Computed values

According to derived from HSE06, and from the study of self-trapping (r²SCAN, with the carrier's self-interaction removed), with any spin-orbit correction, HgBeF4 (mercury beryllium fluoride) in P21/c has a calculated E_g (incl. any SOC shift) − STH level depth of 0.81 eV.